Calculated properties

Calculations on thermal ALD of MoSi2 on Si-terminated hexagonal MoSi2(10-11) from Mo(N(CH3)2)4, then SiCl4, then H2 (doses: 10 Pa for 2 s then 100 Pa for 10 s then 100 Pa for 10 s, with 5 s purges) with a mean-field microkinetic model on optB88-vdW//rev-vdW-DF2 (worse than guessing on published processes) (remark: this model missed its lab check; growth from the precursor alone may be false; the model has no sink for the precursor's carbon, so any that stays limits growth; saturation is unsure, as dense layers rebuild the surface; unlimited, CVD-like growth from an endless supply of gas, off the film's composition, with solid MoC favoured) yield a net Mo loading per cycle at T = 100 °C of 10 atoms/nm² and a net Si loading per cycle at T = 100 °C of 0.00 atoms/nm². With a mean-field microkinetic model on RPBE//rev-vdW-DF2 (worse than guessing on published processes), we obtain for Mo growth on Mo(321) by thermal ALD, half-cycle A: MoO₂Cl₂, half-cycle B: Al(CH₃)₃ (doses: 10 Pa for 2 s then 100 Pa for 10 s, with 5 s purges) (remark: this model missed its lab check; every site acts as a step edge in the model; crowding rests on a rough rule; saturation is unsure, as dense layers rebuild the surface; no growth of Mo, with solid C favoured; that may be false, as this functional puts deposition too far uphill; not yet steady) a net Mo loading per cycle at T = 100 °C of 0.00 atoms/nm².